a CoCu<sub>2</sub>Al<sub>4</sub>(110) slab (space group C2/m) (film 7.9 angstroms in thickness) was studied in DFT (r2SCAN), where its average nearest-neighbor distance ⟨d<sub>NN</sub>⟩ equals 2.422 Å, its z<sub>max</sub> − z<sub>min</sub> of the slab's atomic positions equals 6.765 Å and its min. internuclear distance equals 2.303 Å.
When GaP0.75As0.25 (alloy, F-43m) is measured, the band gap is 2.12 eV (300 K, indirect, single-crystal epitaxial film, optical measurement). Within hybrid DFT (HSE06), the neutral As<sub>P</sub> defect (site 1 of 2) in ordered GaP<sub>0.75</sub>As<sub>0.25</sub> (space group Cmc2<sub>1</sub>) (supercell size: 32 atoms) is found to have a theoretical max. energy gap near E<sub>F</sub> of 1.929 eV and a theoretical energy gap between occupied and unoccupied states of 1.929 eV.
Within DFT (PBEsol), the Si<sub>Ga</sub> defect in Y<sub>3</sub>GaO (space group Cmcm) (1 out of 6) is found to have an average DOS within approximately ±0.4 eV of the Fermi level of 0.740 states/eV per atom.
Within TM, a KLiS(100) slab (space group P4/nmm) (film 12.8 angstroms in thickness) is found to have a CBM depth below vacuum of 1.61 eV.